the reaction ScI* + H* → Sc* + HI* on Sc/Si-terminated ScSi(010) (axes c < a < b) / harmonic transition-state theory on optB88-vdW//rev-vdW-DF2 (remark: the same calculation in rev-vdW-DF2 missed its lab check on barriers; a lower minimum lies just before the saddle; the saddle is mainly another motion than the bond's breaking) / log10 of the forward rate constant in s⁻¹ (200 °C, per site at unit coverages): -17.0 / log10 of the forward rate constant in s⁻¹ (300 °C, per site at unit coverages): -11.7 / log10 of the forward rate constant in s⁻¹ (400 °C, per site at unit coverages): -7.9